GaGd4SbS9 in Aea2, #41 by B3LYP => calculated electronic band gap 3.55 eV; vs lab value: band gap = 2.41 eV (orthorhombic)
pyrochlore Zr2Nd2O7 by revTPSS (remark: 4f levels left out) => calculated electronic band gap 3.53 eV